Calculated properties

- monoclinic ZrO2 (P21/c), Se on O's site, on the 4e site with 3 Zr + 1 O neighbours at a mean 2.21 Å: HSE06 distance from the Se atom to its nearest neighbour, Zr (charge -2) 2.46 Å, displacement of the Se atom from the lattice site (charge -2) 1.20 Å